Simulation summary

a supported Ag_5 cluster on W(110) with a half-monolayer (2×1) adlayer of O in 3-fold hollows (energetically preferred flat adsorption geometry) was studied in r²SCAN+rVV10 (remark: the flat form isn't level), where its smallest Ag-Ag separation within the cluster equals 2.75 angstrom, its shortest distance to a surface O atom equals 2.48 angstrom, its Q$_{Bader}$ of the cluster equals -0.06 e, its μ$_{spin}$(cluster), Hirshfeld equals 0.0 μB and its cluster–substrate binding energy excluding the relaxation of the detached cluster (positive = bound) equals 7.05 eV. Within r²SCAN+rVV10, a 6-atom Ag cluster on bare CoSi$_2$(111), ending in a Si-Co-Si trilayer (energetically preferred flat adsorption geometry) is found to have a smallest Ag-Ag separation within the cluster of 2.80 angstrom, a shortest distance to a surface Si atom of 2.55 angstrom, a Q$_{Bader}$ of the cluster of -0.03 e, a μ$_{spin}$(cluster), Hirshfeld of 0.0 μB and a cluster–substrate binding energy excluding the relaxation of the detached cluster (positive = bound) of 11.50 eV.